Computed values

amorphous Ga-Zn-O with Ga:Zn = 5:1, Ga atom (neighbours O at 1.90, 1.93, 2.00 and 2.08 Å; H at 1.63 Å; nearest metal Ga at 2.85 Å; 1.63 Å from the defect) at interstitial H (charge -1; as H on metal; nearest metals Ga at 1.6 Å, Ga at 1.6 Å, Ga at 2.9 Å, Ga at 3.0 Å and Ga at 3.3 Å)
functional: HSE06 ΔSCF on r²SCAN geometries
remark: not checked against measurements; a learned potential made the glass; usually not the lowest form at this charge; without the cell's charged background, about 0.2 eV higher per unit of positive charge
ΔBE(Ga 2p) relative to the Ga mean in the defect-free film: -0.02 eV

GaAs, interstitial Rh, charge -1, atom: Ga with 4 As at 2.45 to 2.56 Å and 1 Rh at 2.47 Å, 2.5 Å from the defect
functional: HSE06 ΔSCF on r²SCAN geometries
remark: such values missed their lab check, which had only other elements; one k-point can split like atoms by about 0.3 eV
Ga 2p BE shift vs. pristine crystal: -0.64 eV